orthorhombic CaInRh (Pnma, orthorhombic), (001) face, Ca termination above Rh
functional: r²SCAN
displacement of surface calcium atoms away from the middle of the slab: -0.06 Å

rhombohedral Fe₃Ga₂ (R-3m, rhombohedral), (0001) face, half a layer of Fe termination above Ga
functional: r²SCAN
displacement of surface iron atoms away from the middle of the slab: -0.51 Å

monoclinic AsSc₄Te₄ (C2/m, monoclinic), (101) face, AsSc4Te4 termination above AsSc4Te4
functional: r²SCAN+rVV10
displacement of surface arsenic atoms away from the middle of the slab: 0.01 Å

monoclinic AgO₆PtTe (C2/c, monoclinic), (110) face, PtO (out of PtTeO₂) termination above half a layer of O, half a layer of O, TeO (out of PtTeO₂) and O
functional: r²SCAN
displacement of surface oxygen atoms away from the middle of the slab: -0.18 Å
displacement of surface platinum atoms away from the middle of the slab: -0.29 Å

AlCTa₂ MAX phase (P6₃/mmc, hexagonal), (10-11) face, half a layer of C termination above Al
functional: r²SCAN
displacement of surface carbon atoms away from the middle of the slab: -0.14 Å

α-sodium tetrahydroaluminate, (101) face, H termination above H, Al and H
functional: r²SCAN
displacement of surface hydrogen atoms away from the middle of the slab: -0.05 Å

monoclinic InNiO₆Sr₃ (C2/c, monoclinic), (010) face, 2 Sr termination above 2 O
functional: r²SCAN+U
displacement of surface strontium atoms away from the middle of the slab: -0.21 Å

tetragonal IrNiO₄ (I4₁md, tetragonal), (100) face, O termination above NiIrO₂
functional: r²SCAN
displacement of surface oxygen atoms away from the middle of the slab: 0.06 Å

orthorhombic ordered Mg₀.₅Cd₀.₅Te (Pmc2₁, orthorhombic), (010) face, CdTe termination above MgTe
functional: r²SCAN+rVV10
displacement of surface tellurium atoms away from the middle of the slab: 0.23 Å
displacement of surface cadmium atoms away from the middle of the slab: -0.71 Å

monoclinic ClInS₄Sb₂ (C2/m, monoclinic), (10-1) face, SCl termination above Sb
functional: r²SCAN+rVV10
displacement of surface chlorine atoms away from the middle of the slab: -0.10 Å
displacement of surface sulfur atoms away from the middle of the slab: 0.00 Å

orthorhombic ordered Ta₀.₂Nb₀.₈C (Immm, orthorhombic), (001) face, half a layer of TaC termination above NbC
functional: r²SCAN
displacement of surface tantalum atoms away from the middle of the slab: -0.27 Å
displacement of surface carbon atoms away from the middle of the slab: -0.04 Å

tetragonal ordered Hf₀.₅Ti₀.₅O₂ (I4₁/a, tetragonal), (001) face, 2 O termination above HfTi
functional: r²SCAN
displacement of surface oxygen atoms away from the middle of the slab: 0.00 Å

orthorhombic PbC₂O₄·2H₂O (Pnma, orthorhombic), (011) face, H (out of OH) termination above O (out of OH) and H
functional: r²SCAN+rVV10
displacement of surface hydrogen atoms away from the middle of the slab: -0.71 Å

CuInSe2 (P-4m2), (001) surface, ending in half a plane of Cu over Se
functional: r²SCAN+rVV10
displacement of surface copper atoms away from the middle of the slab: -1.18 Å

cubic B₆O₁₂SZn₄ (I-43m, cubic), (110) face, half a layer of B termination above 2 O
functional: r²SCAN
displacement of surface boron atoms away from the middle of the slab: -0.24 Å

monoclinic ordered In₀.₅GaAl₀.₅O₃ (C2/c, monoclinic), (001) face, O termination above 2 O
functional: r²SCAN
displacement of surface oxygen atoms away from the middle of the slab: 0.06 Å